Calculated properties

When Sc2VO5 (space group P1) is calculated with r²SCAN+U (remark: the magnetic order is undecided), the total magnetic moment per atom is 0.1 μ_B/atom. We ran hybrid DFT (HSE06) on Cu2CdGeTe2Se2 (space group C2) and found that its calculated minimum direct band gap is 0.79 eV. We ran r²SCAN+rVV10 on K2Zn3Te4 (space group Ibam) and found that its bulk modulus is 24 GPa. We ran DFT (r2SCAN) on OsZn15Sn16As24N8 (space group P1) and found that its density is 5.97 g/cc, its ΔE vs. competing phases is 124 meV per atom and its cohesive energy is 3.05 eV per atom.